## K2SrZn2Se3S (Cm)
PBEsol results
remark: doubtful: the cell and its end members may not have kept one structure
formation energy referenced to the C2/m phases of K2SrZn2S4 and K2SrZn2Se4: 8.192 meV/atom

## K2SrZn2Se2S2 (#8)
HSE06 results
formation energy referenced to the C2/m phases of K2SrZn2S4 and K2SrZn2Se4: 4.418 meV/atom